{"formula": "B₈BiFe₆O₂₄Y", "sg": "P2, #3", "xc": "r²SCAN+U", "net magnetization [μB per atom]": 0.00}
{"formula": "Ti2V2O7", "sg": "C2/m", "xc": "r²SCAN+U", "net magnetization [μB per atom]": 0.00}
{"formula": "Al₂CrCuIr₂V₂", "sg": "P4̄m2, #115", "xc": "r2SCAN meta-GGA", "net magnetization [μB per atom]": 0.00}
{"formula": "MnVO4", "sg": "Cm", "xc": "r²SCAN+U", "net magnetization [μB per atom]": 0.00}
{"formula": "CoCrN2", "sg": "R3m", "xc": "r2SCAN meta-GGA", "net magnetization [μB per atom]": 0.04}
{"formula": "Al₂Mn₂V₃", "sg": "R3̄m, #166", "xc": "r2SCAN meta-GGA", "net magnetization [μB per atom]": 0.00}
{"formula": "Co₅Ni₅Y₂", "sg": "Pmmm, #47", "xc": "r2SCAN meta-GGA", "net magnetization [μB per atom]": 0.84}
{"formula": "Hf₂Si₂V", "sg": "P4/mbm, #127", "xc": "r2SCAN meta-GGA", "net magnetization [μB per atom]": 0.00}
{"formula": "MnNa₂NiO₄", "sg": "P2/m, #10", "xc": "r²SCAN+U", "net magnetization [μB per atom]": 0.12}
{"formula": "LiMo₂O₁₂Y₅", "sg": "Cm, #8", "xc": "r²SCAN+U", "net magnetization [μB per atom]": 0.00}
{"formula": "La₂RuSn₂", "sg": "C2/m, #12", "xc": "r2SCAN meta-GGA", "net magnetization [μB per atom]": 0.08}
{"formula": "PtTiZr₂", "sg": "P4/mmm, #123", "xc": "r2SCAN meta-GGA", "net magnetization [μB per atom]": 0.00}
{"formula": "MnNi₄Zn", "sg": "P1̄, #2", "xc": "r2SCAN meta-GGA", "net magnetization [μB per atom]": 0.96}
{"formula": "As₂CaLi₄P₂Yb₂", "sg": "Immm, #71", "xc": "r2SCAN meta-GGA", "net magnetization [μB per atom]": 0.00}
{"formula": "Y3CoRu2", "sg": "P4/mmm", "xc": "r2SCAN meta-GGA", "net magnetization [μB per atom]": 0.00}
{"formula": "ordered Hf₀.₅Zr₀.₅Fe", "sg": "Fm3̄m, #225", "xc": "r2SCAN meta-GGA", "net magnetization [μB per atom]": 0.00}